First-principles data

| Compound | Space group | Case | Functional | Remark | Substitution energy E_sub [eV] |
|---|---|---|---|---|---|
| orthorhombic Ba₂Ga₃Sn₅ | C222, no. 21 | point defect Pb_Sn (site 1 of 4), 1 in 15 | DFT-PBEsol | - | 0.29 |
| triclinic InAl₉Sb₁₀ | P1, no. 1 | point defect Ti_Al (site 9 of 9), 1 in 18 | MACE-MPA-0 (machine-learned potential) | - | 1.08 |
| cubic Mg₃HgSe₄ | P-43m, no. 215 | point defect Ga_Hg, 1 in 4 | hybrid DFT (HSE06) | - | 0.42 |
| monoclinic La₂ScInO₆ | P2₁/c, no. 14 | point defect Zr_In, 1 in 4 | DFT-PBEsol | - | -3.38 |
| orthorhombic Ti₄AgIn₃ | Fmmm, no. 69 | point defect Zn_In (next to 4 Ag and 8 Ti), 1 in 12 | r2SCAN+SOC | doubtful: it includes the strain energy of another functional's geometry | 0.43 |
| SrBi2ZrO6 | R3 | Ge substituting for Bi (site 2 of 2), 1 in 8 | DFT (LDA) | doubtful: it includes the strain energy of another functional's geometry | 1.55 |
| SiGe | P-6m2 | Sn substituting for Ge (site 1 of 3), 1 in 24 | LAK | doubtful: it includes the strain energy of another functional's geometry | 0.58 |
| tetragonal MgZr₂In | P4/mmm, no. 123 | point defect Pb_Mg, 1 in 8 | DFT (LDA) | doubtful: it includes the strain energy of another functional's geometry | -0.29 |
| trigonal Ba₂Mg₆Ge₃ | P31m, no. 157 | point defect Ga_Ge, 1 in 9 | DFT-PBEsol | - | 0.57 |
| Nb3In | Pm-3n | Mn substituting for Nb, 1 in 24 | DFT (r2SCAN) | - | -0.03 |
| ScInGa2N4 | C2/m | Cd substituting for Ga, 1 in 8 | hybrid DFT (HSE06) | doubtful: it includes the strain energy of another functional's geometry | 3.41 |
| monoclinic InGaAlSb₃ | P2, no. 3 | point defect Tl_In, 1 in 4 | DFT-PBEsol | - | 0.55 |
| CrVO4-type InPO₄ | - | point defect Tl_In, 1 in 6 | r2SCAN-L | doubtful: it includes the strain energy of another functional's geometry | 2.74 |
| K₃B₆O₁₀Br | R3m | rubidium-for-potassium substitution, on 1 of 6 sublattice sites | PET-OMat-S (machine-learned potential) | - | 0.15 |
| pyrochlore Gd₂Ti₂O₇ | - | point defect Zr_Gd, 1 in 8 | DFT-PBEsol | - | 1.25 |
| Li3SrTa4O12 | Im-3 | Zn substituting for Li, 1 in 6 | PET-OMat-S (machine-learned potential) | - | 3.61 |